Simulation summary

## densified amorphous SiO2, reaction Si-O + NH3 → Si-NH2 + H-O of one molecule with one Si-O bond, at one 1.62 Å bond picked as typical, with the attacked Si bonded to 4 O, and the leaving O to 2 Si at an angle of 125° to the bond
r2SCAN+rVV10 results
remark: barely checked against measurements; the glass is a bond-switching model; other bonds change too; probably about 0.2 eV too low, to judge by coupled cluster on molecules; includes the molecule's move from another atom, where it may react more easily; a higher saddle may lie on the way
E_act with respect to the molecule's most favorable state next to the bond: 1.53 eV

## otherwise H-covered Si(001)-2×1 with rebonded SB steps, reaction Br* + H* → HBr(g) (recombinative desorption) at two neighbouring rebonded atoms at a step's foot (Ge-Br and Ge-H), 4.73 nm² cell
r2SCAN+rVV10 results
remark: this method missed its lab check on barriers; a state with two lone dangling bonds may have a lower, spin-polarized form; no saddle was found
activation energy: 2.56 eV

## hydrogen-terminated 4H-SiC (0001) with bilayer-height steps, reaction Cl(g) + H* → HCl(g) (abstraction by a radical) at a surface C atom at a step's edge, 2.62 nm² supercell
RPBE//r2SCAN+rVV10 results
remark: r2SCAN+rVV10 missed its lab check on barriers; a barrierless path may exist; a higher saddle may lie on the way; other bonds change too
reaction barrier, largest energy increase from a minimum to a saddle: 0.76 eV

## hydroxylated In2O3 (bixbyite) (111), 3.4 bridging OH/nm^2, reaction O-H* + InI3 → O-InI2* + HI (first ligand exchange), 1.78 nm² supercell
HSE06-D3(BJ)//r2SCAN+rVV10 results
remark: r2SCAN+rVV10 missed its lab check on barriers; a barrierless path may exist; a lower path may exist; no saddle was found
barrier height referenced to the adsorbed state: 2.32 eV

## GaF3 (amorphous), ligand transfer F* + SiCl2(CH3)2 → Cl* + SiFCl(CH3)2, which hands Cl to a top Ga atom (originally bonded to 5 F), 1.39 nm² supercell
ωB97M-V//r2SCAN+rVV10 results
remark: r2SCAN+rVV10 missed its lab check on barriers; one site of one small amorphous model
E(TS) − E(adsorbed state): 0.30 eV
E_TS relative to the separated reactants: -0.31 eV
reverse barrier from the adsorbed products: 0.96 eV

## H:Si(100)-2×1 with both atoms of every dimer singly terminated, reaction Si-H* + Si3H8 → Si-SiH2(SiH3)* + SiH4 (ligand exchange on a hydrogen-ended surface), cell area 1.18 nm²
RPBE//r2SCAN+rVV10 results
remark: not checked against measurements
E_act (adsorbed reactants → TS): 2.32 eV
energy of the transition state with respect to the infinitely separated reactants: 2.75 eV
reverse barrier from the adsorbed products: 2.41 eV
maximum rise in energy from any state to a later one on the full reaction and desorption profile: 2.75 eV

## Ge(111):H (1 H per top Ge), etch step (*Ge)3GeBr + HBr(g) → (*Ge)2GeBr2 + *GeH (HBr breaking the Ge-Ge back bond), cell area 1.25 nm²
r2SCAN+rVV10 results
remark: this method missed its lab check on barriers
E_act (adsorbed reactants → TS): 1.93 eV
E_TS (relative to separated reactants): 1.71 eV
backward activation energy E_a,b: 1.23 eV

## GeSe2 in the amorphous state, reaction Se-Se + CH3OH → Se-OCH3 + H-Se of one molecule with one Se-Se bond, one bond chosen as typical (2.35 Å), attacked Se coordinated by 1 Se and 1 Ge, leaving Se by 1 Se and 1 Ge, angle to the bond 97°
rev-vdW-DF2 on r2SCAN+rVV10 geometries results
remark: barely checked against measurements; a learned potential made the glass; probably about 0.2 eV too low, to judge by coupled cluster on molecules
E_act with respect to the molecule's most favorable state next to the bond: 2.37 eV

## hydroxylated monoclinic-phase ZrO2(-111) slab with 2.3 on-top OH, 2.3 bridging OH and 2.3 H2O per nm², reaction O-H* + AlMe2(OiPr) → O-AlMe(OiPr)* + CH4 (first ligand exchange), 1.33 nm² supercell
rev-vdW-DF2//r2SCAN+rVV10 results
remark: r2SCAN+rVV10 missed its lab check on barriers; other bonds change too
barrier height referenced to the adsorbed state: 0.58 eV

## AlN(10-10) with all top-layer Al and N atoms singly terminated by NH2 and H, respectively, etch step *Al + *NH2 + HCl(g) → *Al-Cl + NH3(g) (HCl turning NH2 into NH3; once the site has reacted with 1 HCl), cell area 0.93 nm²
rev-vdW-DF2//r2SCAN+rVV10 results
remark: not checked against measurements; includes the relief of any strain from the step before; no saddle was found
E_act (adsorbed reactants → TS): 2.91 eV

## bare In0.5Ga0.5As(110), etch step HCl(g) → Cl (on 1 In) + H (on 1 As) (HCl splitting its H-Cl bond, starting over In and As), 1.46 nm² cell
r2SCAN+rVV10 results
remark: not checked against measurements; no saddle was found; the alloy is an ordered stand-in; the barrier from the intact adsorbed state is unknown
activation energy relative to the start of the reaction path: 0.00 eV

## HfSiO4 in the amorphous state, reaction Si-O + HBr → Si-Br + H-O of one molecule with one Si-O bond, attack on Si with 4 O ligands, at one bond of length 1.61 Å selected for a low TS, leaving O attached to 1 Si and 1 Hf at 109° relative to the bond
r2SCAN on r2SCAN+rVV10 geometries results
remark: barely checked against measurements; a learned potential made the glass; other bonds change too; probably about 0.2 eV too low, to judge by coupled cluster on molecules; the search is unsure in glasses with a metal; the molecule is no longer intact at the start; the attacked bond doesn't fully break; a higher saddle may lie on the way
E_act with respect to the molecule's most favorable state next to the bond: 0.55 eV

## clean InP(110), reaction Sb(CH3)3(g) → Sb(CH3)2* + CH3* (dissociative adsorption; Sb(CH3)2 goes to the P atom and CH3 to the In atom) at two bonded surface atoms (bare In and bare P), 1.47 nm² cell
rev-vdW-DF2//r2SCAN+rVV10 results
remark: r2SCAN+rVV10 missed its lab check on barriers; a higher saddle may lie on the way
E_act (adsorbed reactants → TS): 1.78 eV
energy of the transition state with respect to the infinitely separated reactants: 0.80 eV
barrier ΔE‡ to the back reaction: 1.94 eV

## clean (1-102) face of α-phase Al2O3, etch step (*F)2(*O)(*OH)2AlF → the surface without it + AlF3(g) (AlF3 leaving; once the site has reacted with 3 HF), cell area 1.22 nm²
HSE06-D3(BJ)//r2SCAN+rVV10 results
remark: not checked against measurements; it's only for a move to another site; the saddle may be that of another motion
activation energy: 1.88 eV
activation barrier in the backward direction from an intermediate: 2.20 eV

## β-Si3N4(0001) with 6.0 NH2 and 6.0 NH per nm², etch step (*N)2(*NH)Sn(NH2) + HCl(g) → (*N)2(*NH)SnCl + NH3(g) (HCl replacing NH2; Sn in place of the reacting Si atom), 1.50 nm² cell
RPBE//r2SCAN+rVV10 results
remark: r2SCAN+rVV10 missed its lab check on barriers; a higher saddle may lie on the way; the saddle covers only a later part of the step
activation energy relative to the start of the reaction path: 0.13 eV
E_TS (relative to separated reactants): -0.32 eV

## LiF(100), ligand transfer F* + Htfac → tfac* + HF (tfac = trifluoroacetylacetonate), which hands tfac to a top Li atom (originally bonded to 5 F), 1.18 nm² cell
r2SCAN+rVV10 results
remark: this method missed its lab check on barriers; a higher saddle may lie on the way; a lower path may exist; the barrier may be largely the molecule's release from another site; the saddle may be that of another motion
E(TS) − E(adsorbed state): 1.96 eV
E_TS relative to the separated reactants: 1.21 eV
reverse barrier from the adsorbed products: 0.16 eV

## AlOF (amorphous), ligand transfer F* + Al(C2H5)3 → C2H5* + AlF(C2H5)2, which hands C2H5 to a top Al atom (originally bonded to 4 F and 2 O), 1.39 nm² supercell
RPBE//r2SCAN+rVV10 results
remark: r2SCAN+rVV10 missed its lab check on barriers; a higher saddle may lie on the way; a lower path may exist; one site of one small amorphous model; the saddle may be that of another motion; the starting site has a lower form
E(TS) − E(adsorbed state): 1.51 eV
E_TS relative to the separated reactants: 1.85 eV
reverse barrier from the adsorbed products: 1.69 eV

## clean (2×2)-reconstructed InAs(111)B surface, reaction SiH4(g) → SiH3* + H* (dissociative adsorption) at two atoms of one trimer (bare As and bare As), 1.92 nm² supercell
rev-vdW-DF2//r2SCAN+rVV10 results
remark: r2SCAN+rVV10 missed its lab check on barriers
barrier height referenced to the adsorbed state: 1.86 eV
TS energy vs. separated reactants: 1.60 eV
overall reaction barrier, maximum energy rise from any state to a subsequent state: 1.86 eV

## adsorbate-free Rh(111), reaction Cl* + SiMe3* → SiMe3Cl (ligand's removal by a reducing agent's fragment; following SiMe3Cl → SiMe3* + Cl*; the grafted Si is bonded to one Rh of the surface), 0.99 nm² supercell
rev-vdW-DF2//r2SCAN+rVV10 results
remark: not checked against measurements; its electronic state is in doubt; r2SCAN+rVV10's magnetism here may be an artefact
activation energy: 1.58 eV
reverse barrier from the adsorbed products: 0.74 eV
maximum uphill energy along the full pathway through desorption, from any state to any later one: 1.58 eV

## bare InSb(110) surface, reaction PH3(g) → PH2* + H* (dissociative adsorption; PH2 goes to the In atom and H to the Sb atom) at two bonded surface atoms (bare In and bare Sb), 1.80 nm² supercell
ωB97M-V//r2SCAN+rVV10 results
remark: r2SCAN+rVV10 missed its lab check on barriers
barrier height referenced to the adsorbed state: 1.77 eV
TS energy vs. separated reactants: 1.11 eV
ΔE‡_rev: 1.38 eV

## hydroxylated hexagonal La2O3(0001) (10.0 OH nm⁻²), reaction O-AlCl2* + H2O → O-AlCl(OH)* + HCl (co-reactant's ligand exchange; following O-H* + AlCl3 → O-AlCl2* + HCl; the grafted Al is bonded to one O and one OH of the surface), 1.20 nm² supercell
HSE06-D3(BJ)//r2SCAN+rVV10 results
remark: r2SCAN+rVV10 missed its lab check on barriers; other bonds change too; the barrier may be largely the molecule's release from another site; the products lie above the transition state; the saddle covers only part of the step; the saddle may be that of another motion
barrier height referenced to the adsorbed state: 0.96 eV
TS energy vs. separated reactants: 0.13 eV
maximum uphill energy along the full pathway through desorption, from any state to any later one: 2.01 eV

## biaxially strained GaN(10-10) (+1.5% in plane, otherwise clean), reaction NH3(g) + CH3* → NH2* + CH4(g) (exchange with a surface group; the molecule's H atom bonds to the surface group's C atom, and the rest of the molecule stays on the surface) at a surface Ga atom, neighbouring N site occupied by H, cell area 1.35 nm²
RPBE//r2SCAN+rVV10 results
remark: not checked against measurements
barrier height referenced to the adsorbed state: 1.59 eV
TS energy vs. separated reactants: 0.63 eV
reverse barrier from the adsorbed products: 0.37 eV

## clean GaAs(001)-(2×4)β2, reaction AsH2C(CH3)3(g) → AsHC(CH3)3* + H* (dissociative adsorption) at the two atoms of one dimer (bare As and bare As), top-layer dimer, 2.55 nm² cell
HSE06-D3(BJ)//r2SCAN+rVV10 results
remark: r2SCAN+rVV10 missed its lab check on barriers; a higher saddle may lie on the way; the adsorbed state is at another site
barrier height referenced to the adsorbed state: 2.99 eV

## hydroxylated monoclinic HfO2(-111) surface with terminal and bridging OH densities of 2.3 and 2.3 nm⁻², respectively, reaction O-AlMe(OiPr)* + H2O → O-Al(OH)(OiPr)* + CH4 (co-reactant's ligand exchange; following O-H* + AlMe2(OiPr) → O-AlMe(OiPr)* + CH4; the grafted Al is bonded to one O and one OH of the surface), 1.31 nm² supercell
r2SCAN+rVV10 results
remark: this method missed its lab check on barriers; a higher saddle may lie on the way; the barrier may be largely the molecule's release from another site
barrier height referenced to the adsorbed state: 1.76 eV
TS energy vs. separated reactants: 0.34 eV
reverse barrier from the adsorbed products: 2.10 eV

## HfF4(100) facet, ligand transfer F* + BF2Cl → Cl* + BF3, which hands Cl to a top Hf atom (originally bonded to 6 F), 1.52 nm² supercell
r2SCAN+rVV10 results
remark: this method missed its lab check on barriers
E(TS) − E(adsorbed state): 0.14 eV
E_TS relative to the separated reactants: -0.75 eV
reverse barrier from the adsorbed products: 0.02 eV

## anatase TiO2(001) surface hydroxylated with 4.7 singly coordinated (terminal) OH per nm², reaction OH* + H2S → SH* + H2O (surface group's replacement), 1.28 nm² supercell
RPBE//r2SCAN+rVV10 results
remark: not checked against measurements
barrier height referenced to the adsorbed state: 1.27 eV
TS energy vs. separated reactants: 1.13 eV
reverse barrier from the adsorbed products: 0.20 eV
maximum uphill energy along the full pathway through desorption, from any state to any later one: 1.27 eV

## H-covered Ge(001)-2×1, reaction SiH4(g) + H* → SiH3* + H2(g) (exchange with a surface group; the molecule's Si atom gives one of its own H atoms to the leaving group, and takes the surface's) at a surface Sn atom next to Ge, 2.56 nm² cell
rev-vdW-DF2//r2SCAN+rVV10 results
remark: not checked against measurements; a lower path may exist
barrier height referenced to the adsorbed state: 2.28 eV
TS energy vs. separated reactants: 2.08 eV
reverse barrier from the adsorbed products: 2.50 eV
maximum uphill energy along the full pathway through desorption, from any state to any later one: 2.28 eV

## β-ZrF4(100) with one added ZrF4 unit, ligand transfer F* + TiCl4 → Cl* + TiFCl3, which hands Cl to the added Zr atom (originally bonded to 6 F; already with 1 Cl in place of as many F), 1.54 nm² cell
HSE06-D3(BJ)//r2SCAN+rVV10 results
remark: r2SCAN+rVV10 missed its lab check on barriers; a higher saddle may lie on the way; a lower path may exist; the saddle may be that of another motion
E(TS) − E(adsorbed state): 0.17 eV
E_TS relative to the separated reactants: -0.83 eV
reverse barrier from the adsorbed products: 0.11 eV
effective activation energy E_a,eff (largest uphill climb from any state to a later one, desorption included): 1.06 eV

## Br-covered Re(0001) (3.8 Br atoms per nm² on the terrace), etch step *ReBr3 + *Br → ReBr4(g) (the Re is an adatom, and takes Br from the terrace), 1.05 nm² supercell
rev-vdW-DF2//r2SCAN+rVV10 results
remark: not checked against measurements; a structure isn't fully relaxed; other bonds change too
activation energy: 0.22 eV

## bare Cu(110), reaction SiH4 → SiH3* + H* (dissociative adsorption), 1.08 nm² cell
rev-vdW-DF2//r2SCAN+rVV10 results
remark: r2SCAN+rVV10 missed its lab check on barriers; a barrierless path may exist
barrier height referenced to the adsorbed state: 0.02 eV
TS energy vs. separated reactants: -0.57 eV
ΔE‡_rev: 0.19 eV

## La2Si2O7 in the amorphous state, reaction La-O + H2 → La-H + H-O of one molecule with one La-O bond, one typical site: 2.43 Å bond, attacked La with 8 O neighbors, leaving O with 1 Si and 2 La neighbors, angles to the bond 108° and 157°
rev-vdW-DF2 on r2SCAN+rVV10 geometries results
remark: barely checked against measurements; a learned potential made the glass; other bonds change too; probably about 0.2 eV too low, to judge by coupled cluster on molecules; the search is unsure in glasses with a metal; includes the molecule's move from another atom, where it may react more easily; the attacked bond doesn't fully break
E_act with respect to the molecule's most favorable state next to the bond: 1.51 eV

## fluorinated bixbyite Y2O3(111) at a bridging F coverage of 3.1 nm⁻², etch step *YF2 + *O + HF(g) + HF(g) → *YF2-F + *O-H + HF(g) (HF splitting its H-F bond over YF2 and O, with a second HF as the proton's relay), cell area 1.94 nm²
RPBE//r2SCAN+rVV10 results
remark: not checked against measurements; a barrierless path may exist; a higher saddle may lie on the way; no saddle was found
activation energy relative to the start of the reaction path: 0.73 eV